Calculated properties

Calculations on Cd2SbAs2Cl in C2/c with HSE06, with r²SCAN's spin-orbit correction yield a theoretical energy gap of the cell's light-absorbing material of 1.72 eV.
With r²SCAN, we obtain for LiSiB in F-43m a mean atomic volume of 10 Å3/atom.
Calculations on CoC5H5O4NS·3H2O in P21 with r²SCAN+rVV10 yield a density ρ of 2.06 g/cc, an E_compound − E_competing phases of 138 meV per atom and a crystal binding energy relative to isolated atoms of 4.46 eV atom⁻¹.
With r²SCAN, we obtain for Ta5Mo11 in P4/mmm a B_0 of 255 GPa.
With r²SCAN, we obtain for Cs2TlF6 in Fm-3m (remark: the magnetic order is undecided) a site magnetic moment (max.) of 0.15 μ_B, a saturation magnetization of 0.06 T, an absolute DOS spin polarization at E_F of 100 % and a lowest energy among non-FM spin configurations, referenced to FM of 2 meV per magnetic atom.
Calculations on LuAuIn in P-62m with r²SCAN yield a mean atomic volume of 22 Å3/atom.
Calculations on BaCr2As2 in I4/mmm with r²SCAN yield a G-modulus of 30 GPa and an elastic modulus (E) of 76 GPa.
Calculations on Ni(OH)2 (nickel dihydroxide) in P-3m1 with r²SCAN+U+rVV10 yield a G-modulus of 46 GPa and an elastic modulus (E) of 115 GPa.
With r²SCAN, we obtain for Rb5Au2Bi in I4/mcm an E_f of -0.4 eV atom⁻¹.
With r²SCAN, we obtain for SrRhZn3 in P4/nmm an E_f of -0.4 eV atom⁻¹.
With PBEsol, we obtain for Sm2Co2Ga in Immm a mean atomic volume of 18 Å3/atom.
Calculations on LiAu3In in Cm with r²SCAN yield an E_f of -0.4 eV atom⁻¹.
Calculations on tau-Sc2Ni21B6 with r²SCAN yield a site magnetic moment (max.) of 0.42 μ_B, a saturation magnetization of 0.04 T, an absolute DOS spin polarization at E_F of 13 % and a lowest energy among non-FM spin configurations, referenced to FM of 5 meV per magnetic atom.
With r²SCAN, we obtain for the (102) facet of AgZn2AlS4 in I-42m a γ_surf of 0.6 J m-2.
With r²SCAN, we obtain for TaFeSi2 in Immm a B_0 of 208 GPa.
With r²SCAN, we obtain for the (100) surface of NiP3 in Im-3 (no spin) a work function Φ of 5.2 eV.